LaAs [Fm-3m], on the lattice of LaP by r²SCAN (remark: doubtful) → near-Fermi-level density of states (DOS, window half-width ≈ 0.2 eV) 0.072 states/eV per atom
MgCrVO5 [C2/c] by PBE+U → a-axis lattice constant 6.401 Å, lattice parameter b 8.722 Å, length of lattice vector c 7.100 Å, β (conventional cell) 113.4 degrees
hcp elemental potassium by AM05 → near-Fermi-level density of states (DOS, window half-width ≈ 0.2 eV) 0.645 states/eV per atom, mean magnitude of the group velocity on the Fermi surface 8.508 10⁵ m/s, direction-averaged Drude plasma frequency 4.716 eV, basal-plane Drude plasma energy ħω_p 4.702 eV, bare c-axis plasma frequency ωp,c 4.742 eV, ρ0λ averaged over transport directions 19.97 10⁻¹⁶ Ω m²; vs expt.: K (Im-3m): plasma energy 3.84 eV (300 K, extrapolated from infrared, Drude fit from infrared); K (bcc, Im-3m): plasma energy 3.72 eV (optical)
YAl3O6 [R3] by SevenNet-l3i5+D3(BJ) (machine-learned potential) (remark: without LO-TO splitting) → highest phonon wavenumber at q = 0 (without LO–TO splitting) 753 1/cm
VTiC2 [P4/mmm] by PET-MAD-S 1.6 (machine-learned potential) → B0 222 GPa
cubic Laves phase TaCo2, uniaxial strain ∥ [001]: +1.2% by GGA-PBE → density 12.95 g cm⁻³, average nearest-neighbor distance ⟨dNN⟩ 2.509 Å, shortest Co nearest-neighbour distance 2.372 Å, maximum first-shell Co–neighbour separation r_max 2.390 Å, average strain perpendicular to the loading direction -0.365 %; vs expt.: unstrained TaCo2 (α, MgZn2 type, P63/mmc): density 12.73 g/cm³ (X-ray density, X-ray diffraction)
Si6GeSn5 [Cm] by GGA-PBEsol → a-axis lattice constant 11.53 Å, lattice parameter b 4.178 Å, length of lattice vector c 13.79 Å, density 4.184 g cm⁻³, average nearest-neighbor distance ⟨dNN⟩ 2.462 Å, β (conventional cell) 94.50 degrees
PdAuAg6 [P4/mmm], (001) plane strained biaxially by -2.4% by EAM (force field) → cell volume per atom 16 A^3/atom